First-principles data

Ta5GeSi2 (space group I4/mcm, No. 140) was studied in DFT-r2SCAN, where its enthalpy of formation equals -0.6 eV/atom.
Ca3PtZn8 (space group R-3m, No. 166) was studied in DFT-r2SCAN, where its enthalpy of formation equals -0.4 eV/atom.
Within DFT-r2SCAN, Nb2CuAl3 (space group R-3m, No. 166) is found to have an enthalpy of formation of -0.5 eV/atom.
Ca2Mg3Pt2In (space group Cm) was studied in DFT-r2SCAN, where its enthalpy of formation equals -0.7 eV/atom.
Within r2SCAN+U, Ca2CrO4 (space group C2, No. 5) is found to have an enthalpy of formation of -2.8 eV/atom.
Within r2SCAN+rVV10, C7H6N4S (space group P-1, No. 2) is found to have an enthalpy of formation of 0.1 eV/atom.
Within DFT-r2SCAN, NiPd2Zn4 (space group I4/mmm, No. 139) is found to have an enthalpy of formation of -0.4 eV/atom.
MnGe2Cl6 (space group C2/m, No. 12) was studied in r2SCAN+U+rVV10, where its enthalpy of formation equals -1.1 eV/atom.
CsWAsO6 (space group Ima2) was studied in DFT-r2SCAN, where its enthalpy of formation equals -2.0 eV/atom.
Fr5CuO2Te (space group P4/mmm, No. 123) was studied in r2SCAN+rVV10, where its enthalpy of formation equals -1.1 eV/atom.
Cr2Pd9Sn (space group P4/mmm, No. 123) was studied in DFT-r2SCAN, where its enthalpy of formation equals -0.3 eV/atom.
Mg2Zn15Ga2 (space group R-3m) was studied in DFT-r2SCAN, where its enthalpy of formation equals 0.0 eV/atom.
ZrRh5Zn2 (space group I4/mmm) was studied in DFT-r2SCAN, where its enthalpy of formation equals -0.6 eV/atom.
Within DFT-r2SCAN, Au8GaSb2 (space group C2/m, No. 12) is found to have an enthalpy of formation of 0.0 eV/atom.
Zr6AgBi (space group Fmmm, No. 69) was studied in DFT-r2SCAN, where its enthalpy of formation equals -0.1 eV/atom.
Within DFT-r2SCAN, Y3Cu2Si4 (space group C2/m, No. 12) is found to have an enthalpy of formation of -0.8 eV/atom.
Fr3LaF6 (space group C2/m, No. 12) was studied in DFT-r2SCAN, where its enthalpy of formation equals -3.5 eV/atom.
Within DFT-r2SCAN, UOs4B4 (space group I41/acd, No. 142) is found to have an enthalpy of formation of -0.3 eV/atom.
Within DFT-r2SCAN, BiAlV2O8 (space group P-3m1, No. 164) is found to have an enthalpy of formation of -2.4 eV/atom.
NaH3 (space group C2/m) was studied in r2SCAN+rVV10, where its enthalpy of formation equals -0.1 eV/atom.
CuF2 (space group Cmmm, No. 65) was studied in r2SCAN+U, where its enthalpy of formation equals -1.8 eV/atom. In the lab, CuF2 (P21/c) shows a formation enthalpy of -539.74 kJ/mol, or -1.8647 eV/atom (298 K).
Within DFT-r2SCAN, Gd2PuO6 (space group Immm, No. 71) is found to have an enthalpy of formation of -3.3 eV/atom.
Fr4NaCd3F12 (space group Im-3m) was studied in DFT-r2SCAN, where its enthalpy of formation equals -2.6 eV/atom.
CaLaRh4Ge4 (space group P4/mmm, No. 123) was studied in DFT-r2SCAN, where its enthalpy of formation equals -0.9 eV/atom.